First-principles data

transition-state theory on r2SCAN+rVV10 predicts that the reaction CCl4(g) → CCl3* + Cl* (dissociative adsorption; CCl3 goes to the As atom and Cl to the In atom) at a threefold atom at the trench's edge and the dimer atom that it bears (bare In and bare As) on clean InAs(001)-β2(2×4) (2.96 nm² cell) (remark: this method missed its lab check on barriers; its electronic state is in doubt) has a log10 of the rate of crossing the barrier in s⁻¹ (from the gas at 1 Torr, per free site, 400 °C) of 2.4, a log10 of the rate of crossing the barrier in s⁻¹ (from the gas at 1 Torr, per free site, 550 °C) of 2.5, a log10 of the rate of crossing the barrier in s⁻¹ (from the gas at 1 Torr, per free site, 700 °C) of 2.6, a log10 of the rate constant of crossing the barrier in s⁻¹ (from the adsorbed state, 400 °C) of 9.4, a log10 of the rate constant of crossing the barrier in s⁻¹ (from the adsorbed state, 550 °C) of 10.0 and a log10 of the rate constant of crossing the barrier in s⁻¹ (from the adsorbed state, 700 °C) of 10.5. RPBE//rev-vdW-DF2 predicts that CH2CHCH2 on Ni-terminated δ-Ni2Si(100) (b < a < c setting) with 1.9 Cl nm⁻² preadsorbed (1.05 nm² of surface per periodic cell) (remark: the same calculation in rev-vdW-DF2 missed its lab check on clean surfaces) has a formation energy (against CH4(g) and H2(g)) of 3.04 eV and a change in adsorption energy from the clean surface (positive if weaker) of 0.11 eV. harmonic transition-state theory on RPBE//rev-vdW-DF2 gives the reaction Al(N(CH3)2)3* → Al(N(CH3)2)2* + N(CH3)2* on Al-terminated θ-CuAl2(001) precovered with 15.9 Al per nm² (1.83 nm² of surface per periodic cell) (remark: an adsorbed state may be short-lived; the surface itself rearranges; may be too fast, as any rise to the separated fragments isn't counted) a log10 of the forward rate constant in s⁻¹ (200 °C) of 9.0, a log10 of the forward rate constant in s⁻¹ (300 °C) of 9.8 and a log10 of the forward rate constant in s⁻¹ (400 °C) of 10.3. LAK on r2SCAN geometries predicts that an In atom (with a share of the trapped electrons; neighbours O at 2.11, 2.21, 2.27 and 2.52 Å; nearest metal In at 2.86 Å; 1.65 Å from the defect) at an O vacancy (charge 0; the missing O was bonded to 3 In and 1 Zn; nearest metals In at 1.6 Å, Zn at 1.8 Å, In at 2.0 Å, In at 2.9 Å and In at 3.7 Å) in amorphous In-Zn oxide (In:Zn = 2:1) (remark: such values missed their lab check, which had only other elements; a learned potential made the glass; includes a lasting rearrangement of the glass; the sign means little, as η is near 1) has a quadrupole coupling C_Q of ¹¹⁵In of -327 MHz and a field-gradient asymmetry η of 0.94.